First-principles data

We ran GGA-PBEsol on a neutral missing S atom (next to 2 As) in a sheet of AsS$_{2}$ (simulation box of 30 atoms) (remark: doubtful) and found that its electron affinity is 3.89 eV.
When a slab model of the (11$\bar{2}$0) surface of Li$_{2}$TlAsI$_{6}$ (around 11 Å in thickness, indices relative to the ordered structure's axes) is calculated with HSE, the electron affinity is 4.17 eV.